{"compound": "BiCuTe2", "space_group": "Pnma", "method": "derived from perturbation theory for the dielectric response (r²SCAN)", "largest principal refractive index": 4.75, "mean Born charge of Bi [e]": 3.66}
{"compound": "NaInSe2", "space_group": "Fd-3m", "method": "derived from perturbation theory for the dielectric response (r²SCAN)", "largest principal refractive index": 2.58, "mean Born charge of In [e]": 3.38}
{"compound": "Sr4Ti3O10", "space_group": "I4/mmm", "method": "derived from perturbation theory for the dielectric response (r²SCAN)", "largest principal refractive index": 2.27, "largest principal Born charge of Ti [e]": 7.05}
{"compound": "YInSe3", "space_group": "R3m", "method": "derived from perturbation theory for the dielectric response (r²SCAN)", "largest principal refractive index": 2.63, "mean Born charge of In [e]": 2.83}
{"compound": "ordered Bi2Te2.5S0.5", "space_group": "Cm", "method": "derived from perturbation theory for the dielectric response (r²SCAN)", "largest principal refractive index": 5.03, "mean Born charge of Bi [e]": 5.81}
{"compound": "orthorhombic calcium titanium oxide", "method": "derived from perturbation theory for the dielectric response (r²SCAN)", "largest principal refractive index": 2.38, "largest principal Born charge of Ti [e]": 7.00}
{"compound": "SmInS3", "space_group": "Pmc2_1", "method": "derived from perturbation theory for the dielectric response (r²SCAN)", "largest principal refractive index": 2.73, "mean Born charge of In [e]": 3.37}